| Compound | Case | Method | Remark | Result |
|---|---|---|---|---|
| bare W(110) surface | reaction [C4H9S]* + Mo(PhEt)2 → [C4H9S]Mo(PhEt)* + PhEt (Mo(PhEt)2 = bis(ethylbenzene)molybdenum) at a full inhibitor layer of butanethiol (bound by BuSH → C4H9S* + ½ H2; 6.1 per nm²), supercell area of 1.48 nm² | rev-vdW-DF2//r²SCAN+rVV10 | not checked against measurements; a structure isn't fully relaxed; from a constrained structure, not a true saddle; its electronic state is in doubt | transition-state energy (relative to the separated reactants) 9.59 eV |
| bare Cu(111) surface | reaction [C3H3N2]* + Ru(tmm)(CO)3 → [C3H3N2]Ru(tmm)(CO)2* + CO (Ru(tmm)(CO)3 = tricarbonyl(trimethylenemethane)ruthenium) at a full inhibitor layer of imidazole (bound by imidazole → C3H3N2* + ½ H2; 6.1 per nm²), less one molecule per cell,, supercell area of 1.48 nm² | optB88-vdW//r²SCAN+rVV10 | not checked against measurements | reaction energy (from the separated reactants to the adsorbed products) 0.61 eV |
| a-SiO2 (4.1 OH/nm²) | reaction O-H* + Al(iBu)3 → O-Al(iBu)2* + isobutane (Al(iBu)3 = triisobutylaluminium) at a full inhibitor layer of (dimethylamino)trimethylsilane (bound by SiMe3(NMe2) + H* → SiC3H9* + C2H7N; 2.8 per nm²), less one molecule per cell,, supercell area of 1.45 nm² | rev-vdW-DF2//r²SCAN+rVV10 | not checked against measurements; one patch of a glass that a learned potential made; the slab has a lower form | transition-state energy (relative to the separated reactants) -0.21 eV; activation barrier (from the adsorbed state) 0.68 eV; shift of the transition-state energy by the inhibitor (inhibited less uninhibited surface, each at its best site) 0.72 eV; reaction energy (from the separated reactants to the adsorbed products) -2.53 eV; reaction energy (from the separated reactants to the separated products) -2.20 eV |
| TiN(111) with a full monolayer of O at the next-layer N lattice sites and 1/3 ML H bonded to O | reaction O-H* + HfCl4 → O-HfCl3* + HCl at a full inhibitor layer of 3-hexyne (bound by hexyne + H* → C6H11*; 3.1 per nm²), less one molecule per cell,, supercell area of 1.62 nm² | r²SCAN+rVV10 | not checked against measurements | reaction energy (from the separated reactants to the adsorbed products) -0.85 eV; reaction energy (from the separated reactants to the separated products) -0.43 eV |
| chlorinated monoclinic HfO2(-111) surface with 2.3 terminal and 6.9 bridging Cl atoms per nm² | aniline adsorbed, 1.31 nm² surface unit cell, gas-phase pressure of 10 Pa | transition-state theory on optB88-vdW//r²SCAN+rVV10 | not checked against measurements; includes the strain of a crowded layer | log10 of the equilibrium fractional coverage by the intact molecule, ignoring reactions (250 °C) -6.6 |
| bare Ru(10-10) surface | bis(ethylcyclopentadienyl)ruthenium adsorbed on a full inhibitor layer of aniline (bound by aniline → C6H6N* + ½ H2; 3.3 per nm²), supercell area of 0.92 nm² | rev-vdW-DF2//r²SCAN+rVV10 | not checked against measurements; crowded by its periodic images; its electronic state is in doubt; r2SCAN+rVV10's magnetism here may be an artefact | molecular adsorption energy (negative if bound) -0.91 eV |
| a-Al2O3 (7.2 OH/nm²) | reaction O-H* + Si3H8 → O-SiH(SiH3)2* + H2, 1.11 nm² surface unit cell, gas-phase pressure of 10 Pa | transition-state theory on rev-vdW-DF2//r²SCAN+rVV10 | this method missed its lab check on sticking probabilities; a higher saddle may lie on the way; an unconfirmed saddle; an upper limit; from a constrained structure, not a true saddle; includes a surface proton's move; one patch of a glass that a learned potential made; other bonds change too; the slab has a lower form | log10 of the rate constant of the reaction from the adsorbed state in s⁻¹ (250 °C) 1.6 |
| bare Mo(110) surface | reaction C4H10N* + H2 → BuNH2 + H* at a full inhibitor layer of butylamine (bound by BuNH2 → C4H10N* + ½ H2; 5.9 per nm²), supercell area of 1.54 nm² | r²SCAN+rVV10 | - | Bader charge of the reacting N atom at the transition state -1.16 e |